| compound | space group | case | functional | remark | result |
|---|---|---|---|---|---|
| bare RuAl(110) surface | - | ordered monolayer of the carboxylic acid C5H10O2 (R-COOH → RCOO* + ½ H2, R = butyl), coverage 5.32 molecules nm⁻², 2 per surface cell | optB88-vdW on rev-vdW-DF2 geometries | not checked against measurements; r2SCAN+rVV10's magnetism here may be an artefact; noisy by about 0.05 eV | WF of the uncoated surface 4.91 eV |
| amorphous In-Ga-O with In:Ga = 1:5 | - | Ga atom (bonded to 4 O; 3.87 Å from the defect) (the lower in coupling of 2 such) at an O vacancy (charge +2; the missing O was bonded to 3 Ga; nearest metals Ga at 1.8 Å, Ga at 1.9 Å, Ga at 3.3 Å, Ga at 3.5 Å and Ga at 3.6 Å) | LAK on r2SCAN geometries | such values missed their lab check; a learned potential made the glass; includes a lasting rearrangement of the glass | ⁷¹Ga C_Q -24.0 MHz |
| a-InGaZnO4 | - | reaction Ga-O + NH3 → Ga-NH2 + H-O of one molecule with one Ga-O bond, scission of one typical 1.84 Å bond, first shell of attacked Ga: 4 O, of departing O: 2 Ga + 1 Zn, O-centered angles involving this bond 118° and 122° | r2SCAN+rVV10 | a learned potential made the glass; other bonds change too; rough, as the saddle's unstable mode wasn't resolved; the attacked bond doesn't fully break | ZPE(TS) − ZPE(free gas) − ZPE(empty glass) 0.05 eV |
| alpha-quartz SiO2 | P3221 | Ge–B defect pair (GeSi–BSi), μ_tot(q = +1) = 2 μB, μ_tot(q = 0) = 1 μB, q = 0 in a metastable atomic configuration | HISS | such values missed their lab check | reorganisation energy λ for q = 0, starting at the q = +1 equilibrium geometry 2.17 eV |
| rocksalt PbSe | Fm-3m | I substitutional on Se (ISe) | r2SCAN+rVV10 | - | Bader charge on I for defect charge state q = +1 -0.53 e |
| β-Si3N4(0001) (clean, reconstructed surface) | - | one impact of a neutral 25 eV He atom, normal incidence, impact parameters 1.78 Å to N (0.8 Å deep) and 0.46 Å to Si (1.9 Å deep), slab at 0 K, depth measured from the topmost host atom, positive inward | r2SCAN molecular dynamics | the pseudopotentials make the closest collision's repulsion too low; one trajectory, not a mean | instantaneous depth of the bombarding particle 0.4 fs into the trajectory -1.42 Å; instantaneous depth of the bombarding particle 2.2 fs into the trajectory -0.77 Å; instantaneous depth of the bombarding particle 4.1 fs into the trajectory -0.13 Å; instantaneous depth of the bombarding particle 6 fs into the trajectory 0.51 Å; instantaneous depth of the bombarding particle 8.4 fs into the trajectory 1.18 Å; instantaneous depth of the bombarding particle 8.9 fs into the trajectory 1.26 Å |
| hexagonal La2O3(0001) hydroxylated to 10.0 OH groups/nm² | - | surface O atom (bonded to 3 La, and to Al of the adsorbate; 0.8 Å below the adsorbate-free surface's top heavy atom) beside the adsorbed product of the step O-AlEt2* + H2O → O-AlEt(OH)* + C2H6 (earlier: AlEt3 monomer binds at O-H and loses Et as C2H6), 0.83 nm⁻² coverage | r2SCAN on r2SCAN+rVV10 geometries | one of several forms of this termination; the surface is metastable, as it has a lower form; the product may have lower forms | initial-state Bader charge of O (no core hole) -1.52 e |
| C_S defect in freestanding single-layer 2H-MoS2 at +4% biaxial strain | - | - | r2SCAN+rVV10 | - | lowest-energy charge state for a mid-gap Fermi level 0.00 e |
| elementary step SiH3N(CH3)2* → N(CH3)2* + SiH3* on the Si-terminated C54-TiSi2(111) slab bearing 13.2 F per nm² | - | surface cell area 1.36 nm² | r2SCAN+rVV10//rev-vdW-DF2 | the same calculation in rev-vdW-DF2 missed its lab check on clean surfaces' barriers; the layer has a lower arrangement that the search missed; the barrier may be too high, as the path starts above the reactants' lowest state; the surface itself rearranges; counts from the reactant's rearranged layer; the top may be too high, as its layer is in a higher form than the reactant's; the search may have missed a lower arrangement of the layer; may include a further rebuilding of the surface; the layer is metastable; the clean surface's value is doubtful; it binds differently on the clean surface | transition-state destabilisation relative to the clean surface, both energies referenced to the gas (positive = less stable) 0.69 eV |
| rutile TiO2 | P42/mnm | Os substitutional on Ti (OsTi), charge 0, spin 1, about D2h symmetry, nucleus: Ti with 6 O at 1.92 to 1.97 Å, 3.59 Å from the atom with the most spin, mean of 4 alike | hybrid DFT (HSE06) | not checked against measurements | e²qQ/h of ⁴⁷Ti -14.2 MHz; quadrupole asymmetry parameter 0.30 |
| cubic diamond (C) | - | S–Be defect pair (SC–BeC), charge -1, spin 1/2, about Cs symmetry, nucleus: C with 3 C at 1.51 to 1.55 Å and 1 S at 1.70 Å, 1.7 Å from the atom with the most spin, mean of 2 alike | DD-PBE0 on HSE06 geometries | - | ¹³C Fermi contact term a 67.4 MHz; anisotropic ¹³C HFC A_aniso (A∥ = A_iso + 2A_aniso) 4.04 MHz; spin density integrated over the atom's Voronoi cell 0.053 electrons |
| MoO2(OH)Cl + H2O → MoO2(OH)2 + HCl (gas-phase protonolysis) | - | - | ωB97M-V//ωB97X-D3(BJ) | this method missed its lab check on activation energies | enthalpy of the singlet transition state relative to the separated reactants at 298 K 40.7 kJ/mol |
| (100)-oriented Si0.5Ge0.5 with every surface dimer passivated as Si–OH and Ge–H, on alternate sides of the dimer row | - | etch step (*GeH)(*Si)2Si(OH) + HBr(g) → (*GeH)(*Si)2SiBr + H2O(g) (HBr replacing OH), central Si, starting bonds to O/Si/Si/Ge = 1.66/2.35/2.36/2.47 Å, dissociation of the 1.66 Å bond, 1.22 nm² per cell | HSE06-D3(BJ)//r2SCAN+rVV10 with a ωB97M-V cluster correction | r2SCAN+rVV10 missed its lab check on barriers; one random arrangement of the alloy | barrier height ΔE‡ above the adsorbed pre-reaction complex 0.64 eV; transition-state energy relative to the separated reactants 0.24 eV; reverse barrier height measured from the adsorbed product state 0.97 eV |
| HfO2 | Pca21 | N on O's site, on the O site with 3 Hf neighbours at a mean 2.10 Å, net spin 1 μB at charge +4 and 0 μB at charge +3 | HISS | it has rearranged away from the named sites; one charge is never the lowest (negative U) | ΔQ (+4/+3) 2.97 amu^½ Å; largest shift in atomic position between the relaxed +4 and +3 charge states 0.18 Å |
| reaction Rh(C2H4)2(acac)* → Rh(C2H4)(acac)* + C2H4* on Rh(111) precovered with 5.7 NH per nm² | - | 1.57 nm² cell, acac: acetylacetonate | optB88-vdW//rev-vdW-DF2 | the same calculation in rev-vdW-DF2 missed its lab check on clean surfaces' barriers; the barrier may be far too high, as the path may not begin at the reactant's lowest pose; DFT didn't follow the whole path | forward barrier E_a,fwd, referenced to the adsorbed reactant 1.38 eV |
| gas-phase ion-pair formation e⁻ + SbCl3(NHMe2) → SbCl2(NHMe2)⁺ + Cl⁻ + e⁻ | - | - | ωB97M-V//ωB97X-D3(BJ) | not checked against measurements | thermodynamic energy threshold E_thr at 0 K 6.00 eV |
| reaction Cu(P(CH3)3)(Cp)* → Cu(P(CH3)3)* + (Cp)* on Al-terminated θ-CuAl2(001) precovered with 6.6 CH3 per nm² | - | surface cell area 1.83 nm² | RPBE//rev-vdW-DF2 | the saddle has no imaginary mode on a rigid slab; the surface itself rearranges; the layer rearranges into a higher form than its reference, and a lower one may exist | apparent activation energy relative to the gas-phase reactant 2.66 eV |
| Mo(PF3)6* dissociation into Mo(PF3)5* and PF3* on Mo(110) with 8.0 preadsorbed CO per nm² | - | surface cell area 1.75 nm² | rev-vdW-DF2 | - | breaking Mo-P bond distance at the TS 3.75 Å; TS imaginary mode frequency with a frozen slab (absolute value) 31 cm⁻¹; total net Bader charge of the adsorbed species in the TS geometry -0.01 e; zero-point energy contribution to the forward activation barrier -0.05 eV |
| alpha-Al2O3 | R-3c | Sc on Al's site, charge +1, spin 1/2, about C1 symmetry, nucleus: O with 3 Al at 1.86 to 2.01 Å, with the most spin | hybrid DFT (HSE06) | - | local p-channel spin population (PAW-sphere projection) 0.509 electrons |
| γ-InSe in space group R3m with Sn on 3.12% of its In sites, N(Sn) = 5.3×10²⁰ cm⁻³ | - | bulk layered crystal, periodic array of neutral dopants, site beside 3 Se and 1 In (in its layer's upper half, along z), at the undoped r2SCAN+rVV10 lattice, lowest competing form, site symmetry 3m | r2SCAN+rVV10 | not checked against measurements | energy relative to the preferred form with site symmetry m 0.03 eV; mean NN distance d_NN of Sn 2.779 Å; minimum nearest-neighbour distance of Sn 2.700 Å; longest first-neighbour distance around the tin atom 3.014 Å; Sn displacement from the substitutional site 0.14 Å; total spin moment per impurity 0.91 μ_B |
| ZrO2(-111) (monoclinic, hydroxylated, bridging OH at 4.5 nm⁻²) | - | surface Zr atom (bonded to 6 O, and to O of the adsorbate; 1.3 Å below the adsorbate-free surface's top heavy atom) beside the adsorbed product of the step O-Hf(NMe2)3* + H2O → O-Hf(NMe2)2(OH)* + HNMe2 (earlier: Hf(NMe2)4 binds at O-H and loses NMe2 as HNMe2), 0.75 nm⁻² coverage | r2SCAN ΔSCF on r2SCAN+rVV10 geometries | its lab check passed, but had no case like this; its calibration, in a metal, may not carry over; the product may have lower forms; less sure, as electrons probably drifted into a level that the hole pulls down; less sure for a transition metal in a compound | Zr 3d5/2 core ionization energy (relative to the vacuum level of the surface with no adsorbate, calibrated using one experimental peak) 186.40 eV |
| monoclinic Ga2O3 | - | Li–Al defect pair (LiGa–AlGa), charge +1, spin 3/2, on the Ga site with 4 O at a mean 1.84 Å and the Ga site with 6 O at a mean 2.00 Å, about C1 symmetry, nucleus: O with 2 Ga at 1.90 to 2.01 Å and 1 Li at 1.92 Å, 2.97 Å from the atom with the most spin | DD-PBE0 on HSE06 geometries | the ground state is unsure | isotropic ¹⁷O hyperfine constant A_iso -20.8 MHz; ¹⁷O anisotropic hfi parameter (A∥ − a)/2 -42.2 MHz; e²qQ/h for ¹⁷O -12.5 MHz; spin density integrated over the atom's Voronoi cell 0.829 electrons |
| diamond cubic Si | - | Cr–B defect pair (Cr_i–B_Si), charge +1, Cs but nearly C3v symmetry, atom: the defect's B, with 4 Si and 1 Cr as neighbours | DFT (r2SCAN) | a nearby empty level may soften the modes too much | largest principal self-force constant with all other atoms frozen 15.5 eV/Å²; intermediate principal value of the onsite force-constant tensor Φ_ii (all other atoms clamped) 9.03 eV/Å²; lowest eigenvalue of the single-atom Hessian (all other atoms frozen) 8.06 eV/Å² |
| reaction Sc(Me-amd)Cp2* → Sc(Me-amd)(Cp)* + (Cp)* on Sc/Si-terminated ScSi(010) (axes c < a < b) | - | Me-amd: N,N'-dimethylacetamidinate | optB88-vdW//rev-vdW-DF2 | the same calculation in rev-vdW-DF2 missed its lab check; an adsorbate's ring lies on the surface, and has nearly left its metal | forward barrier E_a,fwd, referenced to the adsorbed reactant 0.07 eV |